DFT results

formula & symmetry & case & theory & elastic strain energy [meV per atom] & mean biaxial stress (tension positive) [GPa] \\
\hline
ordered WSe1.5Te0.5 & Imm2 & biaxial ε∥ = -1.2%, (010) plane & PET-OMat-S+D3(BJ) (machine-learned potential) & 3.803 & -2.461 \\